Simulation summary

* CsNpCl6 (R-3m): r2SCAN+U first-neighbor distance r(Np–Cl) 2.52 angstrom, first-neighbor distance r(Cs–Cl) 3.74 angstrom
* Rb2CeThSe4 (P2/m): r2SCAN+rVV10 first-neighbor distance r(Th–Se) 2.94 angstrom, first-neighbor distance r(Ce–Se) 3.01 angstrom, first-neighbor distance r(Rb–Se) 3.38 angstrom